DFT results

We ran HSE06 on r²SCAN geometries on an O atom (bonded to 2 In and 1 Zn at 1.97 to 2.15 Å) in amorphous In-Ga-Zn oxide (In:Ga:Zn = 2:2:1) (defect-free, quenched sample 3) (remark: such values missed their lab check; a learned potential made the glass) and found that its quadrupole coupling C_Q of ¹⁷O is 4.34 MHz.
When the etch step (*Ge)SiF3 + *Ge-F → *Ge + *Ge + SiF4(g) (SiF4 leaving, with a neighbour's F; once the site has reacted with 2 F2; Ge in place of two of the site's Si neighbours) on Si(100)-(2×1):F with one F on each dimer atom (1.18 nm² cell) is calculated with RPBE//r²SCAN+rVV10 (remark: r2SCAN+rVV10 missed its lab check on desorption), the reaction energy (to the separated products) is -1.47 eV and the desorption energy of the gaseous product is -0.26 eV.